Calculated properties

When TiMoS$_3$Se in #156 (uniaxial [11-20] strain of +1.5%) is calculated with BEEF-vdW, the density of states within about 0.2 eV of the Fermi level is 0.386 states/eV per atom, the energy relative to the unstrained cell is 1.834 meV/atom and the uniaxial stress, positive in tension is 1.953 GPa.
When LaZnSi in #194 is calculated with r2SCAN meta-GGA, the density of states within about 0.2 eV of the Fermi level is 0.635 states/eV per atom, the Drude plasma energy (mean over directions) is 3.425 eV, the Drude plasma energy (in the basal plane) is 3.700 eV, the Drude plasma energy (along c) is 2.792 eV, the resistivity times mean free path, ρλ (mean over directions) is 17.40 10⁻¹⁶ Ω m² and the resistivity times mean free path, ρλ (in the basal plane) is 15.75 10⁻¹⁶ Ω m².
When hcp Ca is calculated with WC (remark: doubtful), the density of states within about 0.2 eV of the Fermi level is 1.311 states/eV per atom.
We ran LAK on CoSi in #194 and found that its density of states within about 0.2 eV of the Fermi level is 0.499 states/eV per atom and its mean Fermi velocity is 5.560 10⁵ m/s.